formula; symmetry; system; theory; remark; result
(0001)-oriented beta-Si₃N₄ with surface concentrations of 6.0 NH₂/nm2 and 6.0 NH/nm2; -; "reaction Si-N-H* + Ti(NMe2)4 → Si-N-Ti(NMe2)3* + HNMe2 (next cycle's ligand exchange; following N-H* + SiCl4 → N-SiCl3* + HCl and then N-SiCl3* + NH3 → N-SiCl2(NH2)* + HCl and then N-SiCl2(NH2)* + NH3 → N-SiCl(NH2)2* + HCl and then N-SiCl(NH2)2* + NH3 → N-Si(NH2)3* + HCl; the grafted Si is bonded to one NH of the surface), 1.50 nm² cell"; r2SCAN+rVV10; -; "TS bond length of the new H-N bond 1.33 angstrom; TS bond length of the new Ti-N bond 2.23 angstrom; saddle-point distance R(N···H) of the bond broken in the reaction 1.25 angstrom; saddle-point distance R(Ti···N) of the bond broken in the reaction 2.20 angstrom; saddle-point imaginary-mode frequency (lower bound) 1073 cm⁻¹"
monoclinic HfO2; P21/c; Se on O's site, charge -1, spin 1/2, on the O site with 3 Hf at a mean 2.08 Å, about C1 symmetry, nucleus: Hf with 7 O at 2.05 to 2.24 Å, 3.48 Å from the atom with the most spin; PBEsol on HSE06 geometries; "hardly checked against measurements for such a metal; the orbital term is left out, and may be large; the isotropic part lacks core polarization"; "¹⁷⁷Hf isotropic hyperfine parameter a_iso 6.36 MHz; axial part (A∥ − A_iso)/2 of the ¹⁷⁷Hf hyperfine tensor -0.44 MHz"
α-quartz SiO2; P3221; Ge on Si's site next to interstitial Cu, charge +2, spin 1/2, about C1 symmetry, nucleus: Cu with 4 O at 1.88 to 2.24 Å, part of the defect and with the most spin; DD-PBE0 on HSE06 geometries; "transition-metal guests' couplings missed their lab check; much of the isotropic part may be the PAW potential's error; the orbital term is left out, and may be large"; isotropic hyperfine coupling constant a_iso for ⁶³Cu 42.4 MHz
non-crystalline ZrSiO₄; -; one Ne atom, at one cell's lowest site, centred 2.52 Å from the nearest atom of the undisturbed glass, closest contact Ne to O 2.59 Å, at rest; r2SCAN+rVV10; a learned potential made the glass; "q_Bader(Ne) -0.03 e; maximum atomic displacement of the glass 0.07 angstrom; energy cost of deforming the glass 0.01 eV"
non-crystalline In-Ga oxide of metal composition In:Ga = 1:2; -; "O atom (neighbours Ga at 1.85 Å (which has 4 O), Ga at 1.98 Å (4 O), In at 2.13 Å (6 O); 3.9 Å from the defect) at an O vacancy holding one H (charge 0; as H on metal; the missing O was bonded to 4 Ga; nearest metals Ga at 1.7 Å, Ga at 2.0 Å, Ga at 2.1 Å, Ga at 2.1 Å and Ga at 3.3 Å)"; DFT-r2SCAN; "not checked against measurements; a learned potential made the glass; this form is never the stable one in HSE06"; "¹⁷O isotropic hyperfine coupling constant -68.6 MHz; principal value of A(¹⁷O) with the smallest magnitude -56.9 MHz; intermediate-magnitude principal component of the oxygen-17 hyperfine interaction -56.9 MHz; largest-magnitude principal value of the ¹⁷O hyperfine tensor -92.1 MHz"
hydroxylated (0001) surface of hexagonal La₂O₃ with 10.0 OH groups per nm²; -; "F atom (in F5W; bonded to W; F-W 1.90 Å; one of 2 alike) of the adsorbed product of the step O-H* + WF6 → O-WF5* + HF, coverage 0.83 per nm²"; r2SCAN ΔSCF on r2SCAN+rVV10 geometries; "its lab check passed, but had no case like this; one of several forms of this termination; the surface is metastable, as it has a lower form; the product may have lower forms; a little less sure, as it converged slowly"; BE(F 1s) relative to E_vac of the surface prior to adsorption (single-line experimental calibration) 687.77 eV
bond-breaking step (CH₃)₂NNH₂* → CH₃N(CH₂)NH₂* + H* on fluorine-precovered rhodium (111), 9.9 F nm⁻²; -; 1.01 nm² cell; rev-vdW-DF2; "this method missed its lab check on clean surfaces' barriers; any barrier to entering the layer is left out"; saddle-point energy with respect to the gaseous reactant -2.70 eV
Ti adatom on a free-standing 1T-ZrS₂ monolayer with a nearest-neighbour S divacancy across the layer, one vacancy in the top and one in the bottom face; -; where it lands; r2SCAN+rVV10; this method missed its lab check; out-of-plane distance from the center plane of the sheet 2.33 angstrom